1. Co4 Ir2 Ta1 Ti1 in No. 25, neutral missing cobalt atom (site 1 of 4), simulation box of 32 atoms: r²SCAN mean radial displacement of the defect's first coordination shell (positive outward) -0.007 Å, displacement d_max of the most displaced host atom 0.088 Å
2. Cd4 S3 Se3 Zn2 in No. 8, neutral missing selenium atom (site 1 of 3), simulation box of 36 atoms: r²SCAN mean radial displacement of the defect's first coordination shell (positive outward) -0.348 Å, displacement d_max of the most displaced host atom 0.682 Å
3. H2 K1 N1 in No. 18, neutral missing nitrogen atom, simulation box of 32 atoms: r²SCAN mean radial displacement of the defect's first coordination shell (positive outward) 0.043 Å, displacement d_max of the most displaced host atom 0.768 Å
4. As1 Fe3 in No. 223, neutral missing iron atom, simulation box of 32 atoms: r²SCAN mean radial displacement of the defect's first coordination shell (positive outward) -0.018 Å, displacement d_max of the most displaced host atom 0.109 Å
5. Ga2 Mn2 S5 in No. 164, neutral missing sulfur atom (6-fold site), simulation box of 36 atoms: r2SCAN+rVV10 (remark: not the ground state) mean radial displacement of the defect's first coordination shell (positive outward) 0.016 Å, displacement d_max of the most displaced host atom 0.097 Å
6. Au3 La2 Rh1 Zn4 in No. 115, neutral lanthanum-on-gold antisite (4-fold site), simulation box of 30 atoms: r²SCAN mean radial displacement of the defect's first coordination shell (positive outward) 0.277 Å, displacement d_max of the most displaced host atom 0.411 Å
7. CoNiInSb in Pmma, neutral Co-on-Sb antisite, 32-atom cell: r²SCAN mean radial displacement of the defect's first coordination shell (positive outward) -0.019 Å, displacement d_max of the most displaced host atom 0.124 Å
8. AlNbO4 in C2/c, neutral Nb vacancy, 24-atom cell: r²SCAN mean radial displacement of the defect's first coordination shell (positive outward) 0.218 Å, displacement d_max of the most displaced host atom 0.378 Å